Computed values

RPBE//rev-vdW-DF2 gives the reaction HfH(cyclo[CCHCHCHCH])* → Hf(cyclo[CCHCHCHCH])* + H* on Hf/N-terminated HfN(100) (remark: this method puts whole depositions too far uphill) a reaction energy at infinite separation of the adsorbed species of 0.85 eV.
r2SCAN on r2SCAN+rVV10 geometries predicts that an O atom (bonded to C, and to Ga of the surface) of intact adsorbed hexafluoroacetylacetone (enol) on bare (110) face of GaAs (surface concentration Γ = 0.74 nm⁻²) has a ground-state QTAIM charge of O of -1.22 e, a Bader atomic charge q(O) in the core-hole final state, hole charge counted of -0.73 e and an adsorbate's uptake of Bader electrons in response to core ionisation (overstates the charge transfer) of 0.27.
r²SCAN predicts that an excess nitrogen atom in a-Ru70Ta30 (ensemble average over cells, no zero-point contribution) (remark: not checked against measurements; for H in metallic glasses such barriers are mostly above the measured ones; a learned potential made the glass) has a permeation activation energy (per atom, referenced to gas-phase N2) of 0.59 eV.
ωB97M-V/C-PCM//B3LYP-D4 predicts that Si-O bond cleavage in Si(C6H5)(OH)2-OSiH3 by HF2⁻ in water (cluster model of a low-k film or silane monolayer) (1 M etchant, 3 more waters treated explicitly, associative channel) (remark: this method missed its lab check; in ωB97M-V/SMD it lies below a neighboring minimum, so is no barrier from that side) has a Gibbs free energy of the second transition state (H transfer) relative to the separated reactants at 25 °C of 36.0 kJ/mol.
r²SCAN gives the Si-O pair (Si on Cu's site and interstitial O) in CuAl2 in I4/mcm (θ phase structure, 96-site supercell, 5.62 Å apart, sharing no host neighbours, O beside 4 Al) (remark: not checked against measurements; the lone Si has another site of nearly the same energy) a binding energy of the complex (positive if association is favoured) of -0.029 eV.
r²SCAN gives an Ar interstitial in B-Nb2O5 in No. 15 (remark: the spin is unsure; a lower state may be missing) a number of unpaired electrons in the +4 charge state of 0.0 and a number of unpaired electrons in the 0 charge state of 0.0.
rev-vdW-DF2//r2SCAN+rVV10 predicts that the reaction H2O(g) → O(surface) + H2(g) on CoSi2(111) with an Si-Co-Si surface trilayer, originally bare, with an adsorbed O density of 12.8 atoms nm⁻² (in-plane supercell area: 1.10 nm2) (remark: not checked against measurements; a rebuilt layer, which a real surface needn't reach) has a mean energy change of the reaction on going from zero to this coverage of -1.51 eV.
r²SCAN gives I trapped at a vacancy of Rh in RhSi in Pnma (I next to 5 Rh and 5 Si, one Si atom moved from its own site to a site of Rh) a closest I-Rh contact of 2.57 Å, a closest I-Si contact of 2.88 Å and an I–vacancy distance (vacancy on the nearest ideal Si site) of 0.15 Å.
r2SCAN with semicore states gives a Zn atom (bonded to 4 O at 1.95 to 2.05 Å) (the higher in coupling of 2 such) in amorphous gallium zinc oxide with an atomic Ga:Zn ratio of 1:1 (non-defective cell, melt-quench realization 5) (remark: such values missed their lab check; a learned potential made the glass) a ⁶⁷Zn C_Q of 15.8 MHz.
RPBE//rev-vdW-DF2 predicts that SiHI2 adsorbed at 13.4 Si nm⁻² precoverage on the Ni-terminated δ-Ni2Si(100) surface (axes b<a<c) (periodic surface cell of 1.05 square nanometres) (remark: the same calculation in rev-vdW-DF2 missed its lab check on clean surfaces; the surface itself rearranges) has a formation energy referenced to gas-phase HI, SiH4 and H2 of -1.77 eV.
PBEsol on HSE06 geometries gives a Co atom occupying a Ga lattice site in gallium nitride GaN (charge +1, spin 5/2, about C3v symmetry, nucleus: Ga with 4 N at 1.94 to 1.99 Å, 3.2 Å from the atom with the most spin, mean of 3 alike) a ⁶⁹Ga quadrupole coupling constant of 15.5 MHz and a spin-up minus spin-down electron count in the atom's Voronoi cell of 0.016 electrons.
r2SCAN+rVV10 gives the removal of one surface atom as RhI3(g) on initially unpassivated rhodium (111) surface with iodine adsorbed to an areal density of 12.1 atoms/nm² (in-plane supercell area: 0.75 nm2) (remark: not checked against measurements; a rebuilt layer, which a real surface needn't reach; an upper bound; r2SCAN+rVV10's magnetism here may be an artefact) a removal energy at the easiest site found, with any ligands taken from the surface of 2.91 eV.
r²SCAN gives an O atom (bonded to 1 Ga and 2 Zn; 2.86 Å from the defect) at an O vacancy holding one H (charge +1; as H on metal; the missing O was bonded to 3 Ga; nearest metals Ga at 1.6 Å, Ga at 2.7 Å, Ga at 3.2 Å, Ga at 3.4 Å and Zn at 3.4 Å) in amorphous Ga-Zn oxide (Ga:Zn = 2:1) (remark: not checked against measurements; a learned potential made the glass; without the cell's charged background, about 0.2 eV higher per unit of positive charge; with the core hole its sign may differ) an initial-state chemical shift of the O 1s binding energy from its mean in the defect-free film of -0.28 eV and an initial-state O 1s core-level shift (CLS) from the same atom's binding energy in the pristine structure of -0.02 eV.
r²SCAN predicts that an O atom (bonded to 1 In and 2 Ga; to 1 In, 2 Ga and 1 Zn without the defect; 2.12 Å from the defect) at an O vacancy holding one H (charge +1; as H on metal; the missing O was bonded to 1 In and 2 Ga; nearest metals Ga at 1.8 Å, Ga at 2.2 Å, In at 3.3 Å, In at 3.4 Å and Ga at 3.5 Å) in amorphous oxide with a metal composition of In:Ga:Zn = 1:2:1 (remark: not checked against measurements; a learned potential made the glass; without the cell's charged background, about 0.2 eV higher per unit of positive charge; with the core hole its sign may differ) has an initial-state chemical shift of the O 1s binding energy from its mean in the defect-free film of -0.04 eV and an initial-state O 1s core-level shift (CLS) from the same atom's binding energy in the pristine structure of 0.23 eV.
ωB97M-V/SMD//B3LYP-D4 gives the cleavage of the Si–Ge bond by aqueous F⁻ in the SiH2(GeH3)-GeH3 cluster model of SiGe (1 extra explicit H2O, 1 M etchant, associative mechanism) (remark: this method missed its lab check; with so few waters the barrier may be far off; ωB97M-V's barriers for Ge and SiGe are far above those from measured etch rates) a ΔG‡(25 °C, largest rise from reactants or any earlier minimum) of 39.8 kJ/mol, a log₁₀(k_TST/s⁻¹) per bond (25 °C, [etchant] = 1 M) of 5.8 and a log_10 of the per-bond second-order Eyring rate constant (M⁻¹ s⁻¹) at 25 °C in the dilute limit of 5.8.
ωB97M-V/SMD//B3LYP-D4 gives the third intermediate in the aqueous cleavage of the Si-N bond of Si(NH2)2(OH)-N(SiH3)2 (a cluster model of silicon nitride) by HF2⁻ with NH4⁺ (3 further explicit waters, etchant at 1 mol/L, its parts already together, associative path; at this point: adduct) a Wiberg bond index (WBI) for the Si-N bond to the departing group of 0.61, a central Si atomic charge (IAO) of 1.83 e and a q_IAO(leaving N) of -1.33 e.